DFT results

Q: What does r2SCAN give for an In atom (bonded to 5 O; 3.10 Å from the defect) at interstitial H (charge -1; as H on metal; nearest metals In at 1.7 Å, In at 2.1 Å, In at 3.1 Å, In at 3.5 Å and Ga at 4.0 Å) in a-InGaZnO (In:Ga:Zn = 3:1:1) (remark: not checked against measurements; a learned potential made the glass; usually not the lowest form at this charge; includes a lasting rearrangement of the glass; without the cell's charged background, about 0.2 eV higher per unit of positive charge; with the core hole its sign may differ)?
A: The initial-state chemical shift of the In 1s binding energy from its mean in the defect-free film is 0.08 eV and the initial-state In 1s core-level binding energy shift relative to the same atom in the defect-free structure is 0.07 eV.

Q: What does ωB97X-D3(BJ) give for gaseous SiHCl2I⁻ (doublet, anion of: dichloroiodosilane)?
A: The widest Cl–Si–H angle is 103 °, the θ_min(Cl–Si–I) is 100 °, the widest Cl–Si–I angle is 154 ° and the H–Si–I angle is 94 °.

Q: What does scalar-relativistic r²SCAN give for an isolated pair of neutral H and Cr atoms (lowest electronic state found)?
A: The highest occupied molecular orbital energy at a separation of 0.6 Å is -3.06 eV, the highest occupied molecular orbital energy at a separation of 0.7 Å is -3.29 eV, the highest occupied molecular orbital energy at a separation of 0.8 Å is -3.52 eV, the highest occupied molecular orbital energy at a separation of 0.9 Å is -3.72 eV, the highest occupied molecular orbital energy at a separation of 1 Å is -3.91 eV and the highest occupied molecular orbital energy at a separation of 1.1 Å is -4.08 eV.

Task: estimate the HSE06 result for a P-for-C substitution adjacent to H in an interstitial position (P_C–Hᵢ) in 4H-SiC in P6₃mc, No. 186 (4H polytype, charge +1, spin 1/2, on the hexagonal site of C, about Cs symmetry, nucleus: Si with 3 C at 1.85 Å and 1 P at 2.15 Å, 2.48 Å from the atom with the most spin, mean of 2 alike) (remark: this charge is never the stable one; the isotropic part lacks core polarization).
Answer: eigenvalue of A(²⁹Si) closest to zero -23.0 MHz, median-magnitude eigenvalue of A(²⁹Si) -23.2 MHz and largest-magnitude principal value of the ²⁹Si hyperfine tensor -32.3 MHz

Task: estimate the r²SCAN+rVV10 result for SiMeCl3 adsorbed on hydroxylated monoclinic ZrO2(-111), with 4.5 bridging OH per nm² (coverage 0.75 per nm², reacted: split into SiCH3Cl2 (on O and Zr) and Cl (on Zr), 1 Si-Cl bond opened) (remark: not checked against measurements; other products may be lower).
Answer: reactive adsorption energy E_ads vs. gas-phase adsorbate (more negative = stronger binding) -2.42 eV

Task: estimate the DD-PBE0 result for F on O's site in amorphous In-Ga-Zn oxide (In:Ga:Zn = 1:1:2) (at an O site originally bonded to Ga at 1.79 Å, Ga at 1.85 Å, Zn at 1.94 Å) (remark: a learned potential made the glass; not checked against measurements; one site in one model).
Answer: (−1/+1) thermodynamic transition level below the conduction band edge -0.35 eV

Q: What does harmonic transition-state theory on RPBE//rev-vdW-DF2 give for the surface reaction HCl* + O* → OH* + Cl* on the Si-terminated Mo₃Si(110) surface (remark: no saddle was found on the path)?
A: The log₁₀(k_1/s⁻¹), forward step, per site with θ = 1 for each adsorbed reactant, T = 200 °C is 12.9, the log₁₀(k_1/s⁻¹), forward step, per site with θ = 1 for each adsorbed reactant, T = 300 °C is 12.9, the log₁₀(k_1/s⁻¹), forward step, per site with θ = 1 for each adsorbed reactant, T = 400 °C is 12.9 and the 300 °C reverse rate constant per site at unit coverages, log10(k/s⁻¹) is 4.5.

Task: estimate the HSE06 result for Re on W's site beside O on Se's site in free-standing monolayer 2H-WSe2 (remark: such sites, shapes and spins missed their lab check).
Answer: Re Bader charge, charge state -1 0.81 e, O–W bond length to the nearest neighbor (q = -1) 2.04 angstrom and O Bader charge, charge state -1 -1.11 e

Task: estimate the B2GP-PLYP-D3(BJ)//ωB97X-D3(BJ) result for dissociative electron attachment to gas-phase CuCl(PF₃) producing CuCl⁻ and PF₃ (remark: not checked against measurements).
Answer: E_th (thermochemical, 0 K) 0.40 eV

Q: What does DD-PBE0 on HSE06 geometries give for Cl on N's site in wurtzite AlN in P63mc (charge -1, spin 1/2, about Cs symmetry, nucleus: Al with 4 N at 1.87 to 1.90 Å, 5.22 Å from the atom with the most spin, mean of 2 alike)?
A: The N↑ − N↓ in the atom's Voronoi cell is 0.003 electrons.

Task: estimate the r²SCAN with semicore states result for an O atom (bonded to 1 In and 3 Zn at 2.01 to 2.13 Å) in a-InGaZnO (In:Ga:Zn = 2:1:1) (sample 1, generated by quenching, no defect introduced) (remark: such values missed their lab check; a learned potential made the glass).
Answer: NQCC C_Q for ¹⁷O -3.30 MHz

Task: estimate the transition-state theory on r²SCAN+rVV10 result for bis(ethylcyclopentadienyl)ruthenium adsorbed on a full inhibitor layer of butanal (bound by butanal → C4H7O* + ½ H2; 6.1 per nm²) on bare Co(0001) (1.47 nm² cell, gas at 10 Pa) (remark: not checked against measurements; with estimated vibrations).
Answer: log10 θ_eq of the intact molecule at 250 °C, neglecting reactions -10.3

Q: What does HSE06 give for TiP-type ZrAs (r2SCAN-optimized geometry)?
A: The product of bulk resistivity and electron mean free path for current along a, with constant mean free path is 24.9 ×10⁻¹⁶ Ω m², the (ρ₀λ)_c, constant mean free path is 39.3 ×10⁻¹⁶ Ω m² and the resistivity-mean free path product ρλ in the constant-λ approximation (from the orientationally averaged conductivity) is 28.4 ×10⁻¹⁶ Ω m².

Task: estimate the DD-PBE0 on HSE06 geometries result for a Fe-for-Al substitution (FeAl) in α-Al₂O₃ (charge -1, spin 2, about C1 symmetry, nucleus: Fe with 6 O at 1.95 to 2.16 Å, part of the defect and with the most spin) (remark: transition-metal guests' couplings missed their lab check; the orbital term is left out, and may be large).
Answer: A_iso(⁵⁷Fe) -21.4 MHz and iron-57 axial hyperfine constant (A∥ − A_iso)/2 5.87 MHz

Task: estimate the HSE06 result for a Si dangling bond (backed by two Si and one O) near the interface of HfO2/SiO2 on Si(001) (model 2) (0.5 Å into the Si from interface 4, the lower (001) face of Si against SiO2, total charge 0, reaction: Si• + H2 → Si-H + H) (remark: one path at one site in one model; the released atom ends up bonded, not free; this method missed its lab check).
Answer: energy of the initial state with respect to the neutral dangling bond plus free H₂ 0.01 eV, transition-state energy relative to the isolated neutral dangling bond and gas-phase H₂ 0.95 eV, final-state energy on the reaction path, measured from the unreacted neutral dangling bond and isolated H₂ -0.24 eV and reaction energy for infinitely separated reactants and products 0.89 eV

Q: What does ωB97M-V//ωB97X-D3(BJ) give for gaseous RhO2 (name: rhodium dioxide) (remark: not checked against measurements)?
A: The vertical electron affinity EA_v is 2.65 eV and the adiabatic EA is 2.73 eV.

Task: estimate the r²SCAN+rVV10 result for As in an interstitial position (Asᵢ) in trigonal Te in P3₁21, No. 152.
Answer: Bader charge on As for defect charge state q = +3 0.17 e, Bader charge on As for defect charge state q = +1 0.03 e, Bader charge on As for defect charge state q = 0 -0.01 e and Bader charge on As for defect charge state q = -1 -0.04 e

Task: estimate the r²SCAN+rVV10 result for the reaction O-H* + O-SiH3* → (O)2SiH2* + H2 (later ligand exchange; following O-H* + SiH3(NiPr2) → O-SiH3* + HNiPr2; the grafted Si is bonded to one O of the surface) on non-crystalline SiO₂ with 4.1 surface OH per nm² (periodic surface cell, 1.45 nm²) (remark: one patch of a glass that a learned potential made).
Answer: Bader partial charge of the reacting silicon atom at the transition state 3.03 e

Task: estimate the HSE06 result for ZrNiGa in P-62m, No. 189 (r2SCAN-optimized geometry).
Answer: ballistic-limit conductance per cross-sectional area, current crossing the (0001) plane 0.573 ×10¹⁵ S/m², ballistic-limit conductance per cross-sectional area, current crossing the (10-10) plane 0.0787 ×10¹⁵ S/m², ballistic-limit conductance per cross-sectional area, current crossing the (11-20) plane 0.0789 ×10¹⁵ S/m² and ballistic-limit conductance per cross-sectional area, current crossing the (10-11) plane 0.495 ×10¹⁵ S/m²

Task: estimate the r²SCAN+rVV10 result for columnar-ordered La-substituted wurtzite AlN (La on 8.33% of cation sites, filled columns parallel to the c axis) (no applied stress, Al₄₄La₄N₄₈ supercell, polarization reversed uniformly by way of the layered hexagonal phase) (remark: not checked against measurements).
Answer: switching barrier E_b 306.7 meV per formula unit, E_reversed − E_initial (dopants fixed in place) 0.0 meV per formula unit and P_s along c (ΔP/2) 130.1 μC/cm²

Task: estimate the r²SCAN+rVV10 result for rock salt Al0.67Sc0.33N with Be on 8.33% of the cation sites and O on 8.33% of the anion sites (stress-free, one quasi-random Al28Sc16Be4N44O4 cell).
Answer: N effective coordination number 5.3, average bond length of N 2.050 angstrom, O effective coordination number 4.4 and average bond length of O 2.070 angstrom

Task: estimate the CCSD(T)//ωB97X-D3(BJ) result for the gas-phase electron-impact dissociative ionization YBr₂(NH₂) + e⁻ → Br⁺ + YBr(NH₂) + 2e⁻ (remark: not checked against measurements).
Answer: E_th (thermochemical, 0 K) 16.42 eV

Q: What does HSE06 on r²SCAN geometries give for a Ga atom (bonded to 4 O; 3.44 Å from the defect) at an O vacancy holding two H (charge 0; as two H on metals; the missing O was bonded to 2 In and 2 Zn; nearest metals In at 2.0 Å, Zn at 2.2 Å, In at 2.3 Å, Zn at 2.5 Å and Zn at 3.5 Å) in amorphous InGaZnO4 of low density (5.53 g/cm³) (remark: such values missed their lab check; a learned potential made the glass; the sign means little, as η is near 1)?
A: The C_Q(⁷¹Ga) is 18.3 MHz.

Q: What does HSE06 give for an intralayer Ni interstitial in free-standing monolayer GaSe (remark: such sites, shapes and spins missed their lab check)?
A: The total spin magnetization for charge state +1 is 1 μB, the Ni–Se bond length to the nearest neighbor (q = +1) is 2.49 angstrom, the Ni Bader charge, charge state +1 is 0.05 e, the total spin magnetization for charge state 0 is 0.0 μB, the Ni–Se bond length to the nearest neighbor (q = 0) is 2.42 angstrom and the Ni Bader charge, charge state 0 is -0.19 e.

Q: What does ωB97M-V without VV10//ωB97X-D3(BJ) give for gaseous B(OH)2 (name: dihydroxoboron) (remark: not checked against measurements)?
A: The static isotropic electronic polarizability α_iso is 4.42 Å^3.

Task: estimate the transition-state theory on r²SCAN-D4//PBE0-D3(BJ) result for the gas-phase reaction ZrCp2Cl2 + H2O → ZrCp2Cl(OH) + HCl (remark: not checked against measurements; the saddle lies below the separated products; the barrier from the reactants' complex may be much higher).
Answer: log10 of the effective first-order rate constant in s⁻¹ for 100 Pa of coreactant at 200 °C -0.2, log10 of the effective first-order rate constant in s⁻¹ for 100 Pa of coreactant at 300 °C 0.2 and log10 of the effective first-order rate constant in s⁻¹ for 100 Pa of coreactant at 400 °C 0.4

Q: What does ωB97M(2) with measured sublimation enthalpies and rev-vdW-DF2's formation energy of the solid give for the reaction MoCl4(g) + 3 SiH3N(CH3)2(g) → MoSi2(s) + SiCl4(g) + 3 CH3NCH2(g) + 6 H2(g) (remark: the same calculation in ωB97M-V missed its lab check)?
A: The reaction enthalpy at 298 K is -1.04 eV.

Q: What does r2SCAN give for an O atom (bonded to 4 Ga; 3.25 Å from the defect) at an O vacancy (charge 0; the missing O was bonded to 3 Ga; nearest metals Ga at 1.7 Å, Ga at 1.9 Å, Ga at 3.1 Å, Ga at 3.2 Å and Ga at 3.7 Å) in amorphous form of Ga₂O₃ (remark: not checked against measurements; a learned potential made the glass; includes a lasting rearrangement of the glass; with the core hole its sign may differ)?
A: The initial-state chemical shift of the O 1s binding energy from its mean in the defect-free film is 0.07 eV and the initial-state O 1s core-level binding energy shift relative to the same atom in the defect-free structure is -0.22 eV.

Task: estimate the r²SCAN+rVV10 result for tetrakis(dimethylamido)hafnium adsorbed on a full inhibitor layer of benzotriazole (bound by benzotriazole + NH2* → C6H4N3* + NH3; 3.4 per nm²) on a-Si₃N₄ surface bearing 4.3 NH₂ groups and 4.3 NH groups per nm² (simulation cell cross-section 1.16 nm²) (remark: not checked against measurements; one patch of a glass that a learned potential made; the slab has a lower form).
Answer: E_ads of the molecule (negative = bound) -0.73 eV

Task: estimate the transition-state theory on r²SCAN+rVV10 result for the reaction Si-CH3 + NH3 → Si-NH2 + CH4 of one molecule with one Si-CH3 bond in organosilicate glass (SiCOH) with one methyl group to three Si (modelled as Si30C10O55H30) (at one 1.83 Å bond picked as typical, with the attacked Si bonded to 3 O and 1 C, and the leaving C to 3 H and 1 Si at angles of 109°, 111° and 112° to the bond) (remark: not checked against measurements; the glass is a bond-switching model; no tunnelling or back reaction).
Answer: log10(A/s⁻¹) at 900 °C (ZPE term included in A) 11.4

Q: What does r2SCAN give for gamma-TiH in P4₂/mmc, No. 131 (r2SCAN-optimized geometry) (remark: the lattice has imaginary phonons at 295 K in one or more functionals)?
A: The ballistic-limit conductance per cross-sectional area, current crossing the (001) plane is 0.692 ×10¹⁵ S/m², the ballistic-limit conductance per cross-sectional area, current crossing the (100) plane is 0.349 ×10¹⁵ S/m², the ballistic-limit conductance per cross-sectional area, current crossing the (110) plane is 0.352 ×10¹⁵ S/m², the ballistic-limit conductance per cross-sectional area, current crossing the (101) plane is 0.501 ×10¹⁵ S/m² and the ballistic-limit conductance per cross-sectional area, current crossing the (111) plane is 0.451 ×10¹⁵ S/m².

Q: What does r²SCAN+rVV10 give for one copper adatom on a 1×1 commensurate tantalum overlayer two atomic layers thick on W(110) (remark: not checked against measurements; the added element's arrangement is assumed)?
A: The E_d (hopping, easiest direction) is 0.304 eV.